Simulation summary

TiNiCuAl [F-43m] (-0.5% biaxial strain in the (001) plane) was studied in MACE-MPA-0 (machine-learned potential), where its mean atomic volume equals 13.2 Å³ per atom.

Ni4Ru3Co [P4/mmm, No. 123] was studied in MACE-MPA-0 (machine-learned potential), where its mean atomic volume equals 12.2 Å³ per atom.

Nb3TaC4 [Pm-3m, No. 221] was studied in rSCAN, where its mean atomic volume equals 11.3 Å³ per atom.

Within optB86b-vdW, TiTaW4 [Cmmm] is found to have a mean atomic volume of 16.2 Å³ per atom.